With PBEsol, we obtain for TiAl<sub>2</sub>SrO<sub>6</sub> (space group No. 123) (remark: doubtful: it includes the strain energy of another functional's geometry) an E<sub>f</sub> of -2.92 eV/atom.

With PBEsol, we obtain for InAl3O6 (space group R32) (R3 order with 38% unlike pairs) an E<sub>f</sub> of -2.69 eV/atom.

Calculations on MoTaSSe<sub>3</sub> (space group No. 156) with rev-vdW-DF2 yield an E<sub>f</sub> of -0.82 eV/atom.

With LDA, we obtain for a two-dimensional structure of BiSrO<sub>2</sub>F (remark: doubtful: it includes the strain energy of another functional's geometry) an E<sub>f</sub> of -2.52 eV/atom.

Calculations on VAsCl (space group No. 38) with rVV10 (remark: doubtful: it includes the strain energy of another functional's geometry) yield an E<sub>f</sub> of -0.48 eV/atom.

Calculations on AlNbTiC (space group No. 186) with r²SCAN yield an E<sub>f</sub> of -0.75 eV/atom.

Calculations on AgYSe<sub>2</sub> (space group No. 19) with r²SCAN yield an E<sub>f</sub> of -1.44 eV/atom.

With MACE-MPA-0 (machine-learned potential), we obtain for In<sub>2</sub>ScYN<sub>4</sub> (space group No. 74) (Imma-type order, 46% pairs of dissimilar atoms) an E<sub>f</sub> of -0.76 eV/atom.